DFT results

Compound  Symmetry  System  Method  Work function [eV]  experimental value
(112̄0) WC-type MoN surface  No. 187  7.1 Å film  DFT (r2SCAN)  4.4  MoN (phase not stated): work function = 5.33 eV (capacitor top electrode material)
(101) CoSn₂ surface  No. 140  6.1 Å film  DFT-PBE  4.2  -